Simulation summary

Compound; Symmetry; System; observed; Method; Remark; Result
diamond (carbon); -; (001) biaxial strain, ε = +1.5%; unstrained C (diamond, Fd-3m): highest zone-centre phonon = 1332 cm⁻¹ (single crystal, Raman); LDA; without LO-TO splitting; highest optical phonon frequency at Γ 1307 cm^-1
In₃P₂As; Imm2, orthorhombic; -; -; r²SCAN; -; mean atomic volume 26.6 Å³ per atom
Hg₂SSe; R3m, rhombohedral; -; -; PBEsol; without LO-TO splitting; highest optical phonon frequency at Γ 244 cm^-1
Sc₅InN₆; P4/mmm, tetragonal; -; -; PET-OMat-S+D3(BJ) (machine-learned potential); -; compression modulus 197 GPa